First-principles data

* monoclinic K2MgGeSeS3 (Cm): MS-B86bl ΔHf -1.03 eV per atom
* tetragonal Ti4GeSi7 (P4mm), cell parameters taken from W4GeSi7: rev-vdW-DF2 near-Fermi-level density of states (DOS, window half-width ≈ 0.4 eV) 0.889 states/eV per atom
* PbZn3S2Se2 (Cmm2): GGA-PBEsol effective mass of electrons 0.27 m_e
* rhombohedral GeSi5C6 (R3): r²SCAN static k value 10.1
* tetragonal ScCoFeGe2 (I-4m2), -2.25% (001) biaxial strain: r²SCAN cell length a 3.799 Å, c lattice constant 9.905 Å, mass per unit volume 7.086 g/cm^3, mean nearest-neighbour distance 2.406 Å, minimum first-shell coordination distance d_min of Co 2.269 Å, largest Co–ligand distance in the first coordination shell 2.269 Å
* orthorhombic AuSnSb (Pmn2_1), cell parameters taken from NiSnSb: LDA near-Fermi-level density of states (DOS, window half-width ≈ 0.2 eV) 0.418 states/eV per atom
* hexagonal TiWS2Te2 (P-6m2): optPBE-vdW maximum site-projected spin moment 0.108 μ_B
* tetragonal VRhZn (P4/nmm): r²SCAN mean atomic volume 13.4 Å3/atom
* Y2TeS (R3m): PET-MAD-S 1.6 (machine-learned potential) (remark: without LO-TO splitting) highest Γ-point phonon frequency 291 cm^-1
* hexagonal BaTiAs2 (P6_3/mmc), ε_biax = +3.6% in the (0001) plane, all other strains zero: r²SCAN near-Fermi-level density of states (DOS, window half-width ≈ 0.2 eV) 0.265 states/eV per atom, strain energy Es 26.55 meV/atom, mean biaxial stress (tension positive) 4.445 GPa
* monoclinic SrBi2O4 (C2/m), -2% strain applied along the [001] axis: PET-MAD-S 1.6+D3(BJ) (machine-learned potential) strain energy Es 0.526 meV/atom, uniaxial stress (+ tensile, − compressive) -0.429 GPa
* MgO: PBEsol+U calculated band gap Eg 4.65 eV; vs expt.: band gap = 7.8 eV (rock-salt, approximate)
* alpha-Sr2VO4, +2.4% (100) biaxial strain: MACE-MPA-0 (machine-learned potential) lowest Γ-point phonon frequency excluding acoustic modes (imaginary reported as negative) 90.56 cm^-1
* In4NAs2Bi (R3m), on the lattice of In4NAs2Sb: GGA-PBEsol lowest Γ-point phonon frequency excluding acoustic modes (imaginary reported as negative) 16.98 cm^-1
* orthorhombic Mg2ZnCdHf2O8 (Imm2): HSE ΔHf -2.69 eV per atom
* CdIn2SiO6 (R3), +1.5% biaxial strain in the (0001) plane: EV93 direction-averaged optical dielectric constant 4.387, n∞ (orientational average) 2.095, extraordinary minus ordinary refractive index -0.073
* CsWBr6 (R-3m), +3% biaxial strain in the (0001) plane: r2SCAN+SOC near-Fermi-level density of states (DOS, window half-width ≈ 0.2 eV) 1.115 states/eV per atom, strain energy Es 3.668 meV/atom, mean biaxial stress (tension positive) 0.457 GPa
* Ir4Bi4TeSe3 (R3): HSE calculated direct band gap 1.488 eV
* Sn2S3Se (Ima2), -2% biaxial strain in the (001) plane: HISS calculated direct band gap 1.711 eV
* hexagonal Ta3Nb2N5 (P-6m2): OFR2 calculated band gap Eg 0.00 eV
* orthorhombic ScCoIr2B2 (Cccm): HSE03 (remark: doubtful: the cell and its end members may not have kept one structure) alloy formation enthalpy from the P6/mmm parent compounds ScIr3B2 and ScCo3B2 -4.597 meV/atom
* tetragonal Sn3GeO8 (P-4m2), +2% (110) biaxial strain: r²SCAN calculated direct band gap 1.971 eV
* Co3Pt6CuNi2 (C2/m): GGA-PBEsol alloy formation enthalpy from the R-3m parent compounds CoPt2Cu and CoPt2Ni 6.872 meV/atom, Poisson's ratio (Hill) 0.305, polycrystalline longitudinal sound velocity 4.966 km/s, S-wave velocity of the polycrystalline material 2.629 km/s, Debye temperature (elastic) 371.1 K
* tetragonal ZrHfRu2 (P4/mmm): TM ΔHf -0.74 eV per atom
* TaVGa (Imma), -0.5% biaxial strain in the (100) plane: r²SCAN mean atomic volume 15.0 Å3/atom
* NiAs-type TiSe (P63/mmc), +2% biaxial strain in the (11-20) plane, other dimensions held: HSE (remark: without LO-TO splitting) highest Γ-point phonon frequency 258 cm^-1
* tetragonal Al4NPAs2 (P-42m): HSE ΔHf -0.63 eV per atom
* monoclinic Ga2AlB2Sb5 (Cm): GGA-PBEsol Debye temperature (elastic) 314.5 K
* rhombohedral In5N3As2 (R-3m): GGA-PBEsol B0 110 GPa
* monoclinic Sn2S3 (C2/m): SCAN near-Fermi-level density of states (DOS, window half-width ≈ 0.2 eV) 0.221 states/eV per atom
* tetragonal SrPtZn (P4/nmm): GGA-PBEsol near-Fermi-level density of states (DOS, window half-width ≈ 0.2 eV) 0.346 states/eV per atom, free-carrier plasma energy averaged over all directions 3.292 eV, ωp (basal plane) 3.789 eV, Drude plasma frequency for light polarized along c 1.950 eV, directionally averaged resistivity–mean free path product 29.41 10⁻¹⁶ Ω m², resistivity–mean free path product in the basal plane 22.95 10⁻¹⁶ Ω m²
* Cd2Si2P3Bi (C2): MACE-MPA-0 (machine-learned potential) (remark: without LO-TO splitting) highest Γ-point phonon frequency 411 cm^-1